At the HSE06 level, the Au-C pair (Au_Si–C_Si) in diamond cubic Si (charge -1, spin 1, about C3v symmetry, nucleus: Si with 3 Si at 2.35 Å and 1 Au at 2.47 Å, 2.47 Å from the atom with the most spin, mean of 3 alike) (remark: the isotropic part lacks core polarization) shows a smallest-magnitude principal value of the ²⁹Si hyperfine tensor of -80.5 MHz, a ²⁹Si principal hyperfine coupling constant (intermediate in magnitude) of -81.0 MHz and a ²⁹Si principal hyperfine coupling constant of largest magnitude of -124 MHz.